WO₂Cl₂ + CH₃SH → WO₂(CH₃S)Cl + HCl (gas-phase protonolysis) / ωB97X-D3(BJ) / r(W–Cl) of the reacting bond in the first reactant: 2.25 Å / Mayer bond order of the reacting W-Cl bond in the first reactant: 1.09 / Hirshfeld atomic charge on tungsten in reactant 1: 0.78 e / length of the reacting H–S bond in the second reactant: 1.34 Å / MBO(H–S) for the reacting bond in the second reactant: 0.98
the transition state of the gas-phase protolysis WCl6 + H2O2 → W(OOH)Cl5 + HCl, singlet path / ωB97X-V / bond-breaking W···Cl distance: 2.99 Å / bond order (Mayer) of the W–Cl bond undergoing cleavage: 0.45 / bond-breaking H···O distance: 1.28 Å / bond order (Mayer) of the H–O bond undergoing cleavage: 0.33 / forming W–O bond length: 2.12 Å / Mayer bond order of the developing tungsten–oxygen bond: 0.70
pre-reactive complex for gas-phase ligand exchange between WO₂(CH₃)Cl and Al(CH₃)₃ to form WO₂(CH₃)₂ and Al(CH₃)₂Cl, total electron spin 0 / ωB97X-D3(BJ) / length of the W–Cl bond that is cleaved in the reaction: 2.29 Å / W-Cl Mayer bond order (bond broken by the reaction): 1.10 / length of the Al–C bond that is cleaved in the reaction: 2.10 Å / Al-C Mayer bond order (bond broken by the reaction): 0.62 / W–C distance (bond formed in the reaction): 2.51 Å / tungsten-carbon bond order from Mayer analysis for the bond that the reaction forms: 0.45
pre-reactive complex for the protonolysis reaction WO(NH₂)₂Cl₂ + NH₃ → WO(NH₂)₃Cl + HCl in the gas phase, total electron spin 0 / ωB97X-D3(BJ) / length of the W–Cl bond that is cleaved in the reaction: 2.39 Å / W-Cl Mayer bond order (bond broken by the reaction): 0.89 / length of the H–N bond that is cleaved in the reaction: 1.02 Å / H-N Mayer bond order (bond broken by the reaction): 0.96 / W–N distance (bond formed in the reaction): 2.30 Å / tungsten-nitrogen bond order from Mayer analysis for the bond that the reaction forms: 0.46